DFT results

r²SCAN gives the (101) surface of Ca5Zn3Ge4O16 (P-1) an E_surf of 1.1 J m⁻².
the study of doping limits (r²SCAN+rVV10, against HSE06's band edges) gives monoclinic ZnInGeAs3 (Cm) an upper limit of the Fermi level under n-type doping, measured down from the CBM of -0.25 eV and a p-type Fermi level limit above E_v of -0.25 eV.